First-principles data

Compound; Symmetry; Functional; Hole mass (harmonic mean over directions) [m_e]
CdCaOTe; P6₃mc, No. 186; AM05; 0.263